Computed values

compound & symmetry & system & method & remark & result \\
\hline
gaseous BMeCl2 & - & name: dichloro(methyl)borane & PBE0-D3(BJ)//ωB97X-D3(BJ) & not checked against measurements; the ion is at best metastable & adiabatic electron affinity (AEA) 0.12 eV; vertical detachment energy of the anion 1.23 eV \\
Ga dangling bond back-bonded to three N atoms near the interface of SiO$_{2}$ on the polar faces of GaN & - & 0.7 Å into the GaN from interface 1, the Ga face, (0001), of GaN against SiO2, total charge 0, reaction: Ga• + H2 → Ga-H + H & r²SCAN & one path at one site in one model; the released atom ends up bonded, not free; the reactants have a lower arrangement; not checked against measurements & E$_{a}$ (forward) 0.68 eV; ΔE$_{rxn}$ 0.04 eV \\
Bi-substituted polar orthorhombic ZrO$_{2}$ with Bi on 12.5% of cation sites and 3.12% of the O sites vacant to compensate it & - & 0 GPa, Zr$_{28}$Bi$_{4}$O$_{62}$ quasirandom supercell, single configuration & r²SCAN+rVV10 & - & average Bader charge per Bi atom 1.97 e; average Bader charge per Zr atom 2.68 e; average Bader charge per O atom -1.34 e \\
Pca2₁ Hf$_{0.5}$Zr$_{0.5}$O$_{2}$ with Ge on 6.25% and Ti on 6.25% of the cation sites & - & 0 GPa, Hf$_{14}$Zr$_{14}$Ge$_{2}$Ti$_{2}$O$_{64}$ quasirandom supercell, single configuration & HSE & not checked against measurements; the polar phase is strongly distorted & average high-frequency dielectric constant ε$_{∞}$ 4.53 \\
the reaction Ru(CH3C(CH)C(CH2)CH3)(CO)3* → Ru(CO)3* + CH3C(CH)C(CH2)CH3* on Ru(10-11) & - & - & r²SCAN+rVV10//rev-vdW-DF2 & this method puts whole depositions too far uphill; a ligand is bound by another atom than usual & reaction energy at infinite separation of the adsorbed species -0.39 eV \\
amorphous hydrogenated silicon carbide (a-SiC:H) containing 42 at.% hydrogen (Si$_{40}$C$_{44}$H$_{60}$ model) & - & reaction Si-Si + HCl → Si-Cl + H-Si of one molecule with one Si-Si bond, at one 2.49 Å bond picked for a low product, with the attacked Si bonded to 1 H, 2 C and 1 Si, and the leaving Si to 3 C and 1 Si at angles of 98°, 107° and 135° to the bond & PBE0-D3(BJ) on r²SCAN+rVV10 geometries & the glass is a bond-switching model; the highest of 3 saddles & calculated electronic gap of the cell at k = 0 in the transition state (TS) 2.84 eV \\
Si-Si oxidation in Si(SiH$_{3}$)F$_{2}$-SiH$_{3}$ (Si cluster model) by aqueous H$_{2}$O$_{2}$ + HCl & - & 3 more explicit waters, c(etchant) = 1 mol/L, etchant preassembled, oxidation in multiple steps & r²SCAN-D4/SMD//B3LYP-D4 & this method missed its lab check; the change with temperature is unreliable & base-10 logarithm of the per-bond Eyring rate in s⁻¹ at 80 °C and a pre-associated etchant concentration of 1 mol L⁻¹ 5.0 \\
cyclo-CH(SiCl$_{2}$)CHCHCHCH adsorbed on the Ni/Si-terminated NiSi(111) surface & - & - & rev-vdW-DF2 & - & shortest Si–Ni bond length between adsorbate and surface 2.20 Å; shortest bond between an Si atom of the adsorbate and an Si atom of the surface 2.89 Å; shortest Cl–Si bond length between adsorbate and surface 2.29 Å; shortest C–Ni bond length between adsorbate and surface 2.11 Å; shortest C–Si bond length between adsorbate and surface 1.90 Å; length of the longest Cl-Si bond within the adsorbed species 2.45 Å \\
CH$_{3}$CHCHC(CH$_{3}$)O(ads) on RhAl(110) with Al/Rh termination & - & - & rev-vdW-DF2 & - & shortest C–Rh bond length between adsorbate and surface 2.21 Å; shortest O–Al bond length between adsorbate and surface 1.82 Å; maximum C–C bond distance in the adsorbate 1.52 Å; C-O bond length of the adsorbed species 1.35 Å \\
amorphous In-Ga-Zn-O (In:Ga:Zn = 2:3:1) & - & Ga atom (bonded to 4 O at 1.83 to 1.85 Å), melt-quench model no. 2, without defects & r²SCAN with semicore states & such values missed their lab check; a learned potential made the glass & ⁷¹Ga quadrupolar coupling constant C_Q -8.1 MHz \\
TiSi2 & Fddd & Ru on Si's site, with a the shortest axis and c the longest & PBEsol + defect scattering theory & not checked against measurements & direction-averaged residual resistivity per atomic percent in the dilute limit 31.0 μΩ cm per at.% \\
SiCl$_{3}$(NH$_{2}$) → SiCl$_{2}$(NH$_{2}$) + Cl (gas phase) & - & - & B2GP-PLYP-D3(BJ)//ωB97X-D3(BJ) & not checked against measurements & bond dissociation energy D_0 4.68 eV \\
gas-phase F-loss channel [TeF$_{5}$]⁺ → [TeF$_{4}$]⁺ + F & - & - & ωB97M-V//ωB97X-D3(BJ) & not checked against measurements & energy of dissociation at 0 K 3.11 eV \\
the reaction CH3CHCH* → CH2CHCH* + H* on Si-terminated CoSi2(111) & - & - & rev-vdW-DF2 & - & carbon-hydrogen distance in the activated complex (bond being broken) 1.57 Å; abs(ν$_{imag}$) at the TS, rigid slab 1124 1/cm; net charge on the adsorbate at the saddle point (Bader partitioning) -0.90 e; ZPE difference between transition state and initial state -0.20 eV \\
near-interface N dangling bond with two Si back bonds for Si$_{3}$N$_{4}$ on polar-oriented GaN & - & 3.3 Å into the amorphous Si3N4 from interface 2, the N face, (000-1), of GaN against Si3N4, total charge 0, reaction: N• + H2 → N-H + H & r²SCAN + transition-state theory with a kT/h prefactor & one path at one site in one model; the released atom ends up bonded, not free; more than one step, with one saddle converged; not checked against measurements & log10(k$_{f}$/s⁻¹) with zero-point energy correction at 125 °C 9.5; log10(k$_{f}$/s⁻¹) with zero-point energy correction at 400 °C 11.1 \\
TiSi & Pnma & O atoms dispersed at random in the lattice interstices, c = 3.1/100 per lattice site & GGA-PBEsol & - & typical nearest-neighbor distance d(O–O) 4.08 Å; typical separation of O from its nearest Si neighbour 1.70 Å; typical separation of O from its nearest Ti neighbour 1.98 Å; typical nearest-neighbor distance d(Si–Si) 2.39 Å; typical separation of Si from its nearest Ti neighbour 2.55 Å; typical nearest-neighbor distance d(Ti–Ti) 3.18 Å \\
SiH$_{2}$F* → SiHF* + H* on Ir(111) & - & - & harmonic transition-state theory on optB88-vdW//rev-vdW-DF2 & the same calculation in rev-vdW-DF2 missed its lab check on barriers; the saddle is mainly another motion than the bond's breaking & log10 k$_{fwd}$ (s⁻¹) at 200 °C 12.0; log10 k$_{fwd}$ (s⁻¹) at 300 °C 12.0; log10 k$_{fwd}$ (s⁻¹) at 400 °C 12.0; log10 of the reverse rate constant in s⁻¹ at 300 °C, per site at unit coverages 3.6 \\
an extra Ca atom in organosilicate glass (SiCOH) with CH2 as a quarter of its bridges & - & charge +1, Fermi level at mid-gap, mean over cells' lowest sites & DD-PBE0 on r²SCAN geometries & not checked against measurements; the glass is a bond-switching model & solution energy relative to an isolated Ca atom -1.84 eV \\
InAs (space group F-43m) doped with 6.6×10²⁰ cm⁻³ Be occupying 3.7% of the In sublattice & - & ordered doping with neutral centers, lattice parameters constrained to undoped r2SCAN+rVV10 values, excluding spin-orbit coupling & LAK on r²SCAN geometries & not checked against measurements & folding-corrected band slope dE/dk at the Fermi surface relative to the undoped band's 0.98; fraction of spectral weight remaining in the unfolded band at the Fermi surface (FS) 98 %; Be character of the band at the Fermi surface 0.5 %; wavefunction weight of the undoped band on the replaced atom at k$_{F}$ 1.0 % \\
O_i near the a-SiO$_{2}$/a-InGaZnO$_{4}$ interface & - & 0.4 Å into the amorphous InGaZnO4 from interface 2, bonded to 1 O + 1 Si at charge +1, bonded to 1 Si + 1 Zn at charge -2, Fermi level at the VBM of amorphous InGaZnO4, against O2 molecules & r²SCAN & one site in one model; the defect moves or rebonds away from this site; not checked against measurements & defect formation energy in charge state 0 1.08 eV; defect formation energy in charge state -1 1.97 eV \\
initially bare m-ZrO$_{2}$(-111) after substitution of 6.8 O/nm² by 2 Cl per O removed & - & reaction O(surface) + Cl2(g) → 2 Cl(surface) + 1/2 O2(g), lateral cell area of 1.33 nm² & RPBE//r²SCAN+rVV10 & not checked against measurements; a rebuilt layer, which a real surface needn't reach & ΔE$_{r}$ averaged over coverage from 0 to this value 0.24 eV \\
4H-SiC & - & (P$_\text{Si}$ + H$_\text{i}$) complex, at the k site of the Si sublattice, magnetization 0 μB (charge state +2) and 1 μB (charge state +1), metastable geometry in charge state +1 & HISS & one charge is never the lowest (negative U); it has rearranged away from the named sites; the pair isn't bound at some charges; this method missed its lab check & transition level ε(2+/1+) measured from the VBM 2.54 eV; transition level ε(2+/1+) measured down from the CBM 1.14 eV \\
Ag & Fm-3m & freestanding 0.95-nm-thick (111)-oriented thin film, 4 monolayers & r²SCAN & - & electronic density of states at the Fermi energy, N(E$_{F}$) 0.279 states/(eV atom) \\
monoclinic Ga$_{2}$O$_{3}$ & - & Ga$_\text{i}$, lowest-energy configuration for each charge state & DD-r²SCAN & not checked against measurements & transition level ε(3+/1+) measured from the VBM 4.39 eV; linear pressure coefficient of ε(+3/+1) − E$_{VBM}$ 8 meV/GPa; rate of change with pressure of E$_{C}$ − E$_{T}$ for the (+3/+1) level 36 meV/GPa \\